Simulation summary

Crystal; Symmetry; Case; Functional; Remark; Result
CsNiF3; R3m; neutral Cs vacancy (site 1 of 2), 30-atom cell; DD-r2SCANH; -; "theoretical HOMO-LUMO gap 2.090 eV; M_tot per cell 5 μ_B; maximum local spin moment 2.316 μ_B"
trigonal In4GaAlSb6; P3m1; -; DFT (PBEsol); -; theoretical HOMO-LUMO gap 0.000 eV
monoclinic ordered Sn0.1875Ge0.75Si0.0625; Pm; neutral Ge vacancy (V_Ge) (site 3 of 12), 32-atom simulation cell; r2SCAN meta-GGA; -; theoretical HOMO-LUMO gap 0.000 eV
monoclinic Ga6Al2N5P3; Pm; -; TM; -; theoretical HOMO-LUMO gap 0.168 eV
CaTi2O4-type FeCr2O4; -; neutral Cr on the Fe site (Cr_Fe), 42-atom simulation cell; GW (G₀W₀@r2SCAN); -; theoretical HOMO-LUMO gap 1.127 eV
triclinic CuNb2O6; P-1; substitutional Ag on the Cu site (Ag_Cu), substitution level 1/4; HSE06 hybrid DFT; not the ground state; "theoretical HOMO-LUMO gap 2.120 eV; M_tot per cell 2 μ_B; maximum local spin moment 0.775 μ_B"
tetragonal Ru2Ge3; P-4c2; substitutional Fe on the Ge site (Fe_Ge) (5-fold site), substitution level 1/24; DFT (PBEsol); -; theoretical HOMO-LUMO gap 0.000 eV
monoclinic ordered Ge0.125Si0.875; C2/m; neutral interstitial Si (Si_i), 48-atom simulation cell; DFT (PBEsol); -; theoretical HOMO-LUMO gap 0.000 eV
hexagonal ZrSe2; P6_3/mmc; -; SOGGA11; -; theoretical HOMO-LUMO gap 0.092 eV
orthorhombic K2NaFeO3; Cmme; substitutional As on the O site (As_O) (next to 1 Fe), substitution level 1/12; r2SCAN+rVV10; -; theoretical HOMO-LUMO gap 0.429 eV
In6PAs2Sb3; P3m1; -; HSE06 hybrid DFT; -; theoretical HOMO-LUMO gap 0.090 eV
TiSnTe4; I-4; Sb substituting for Sn, 1 in 5; DFT-LDA; -; theoretical HOMO-LUMO gap 0.000 eV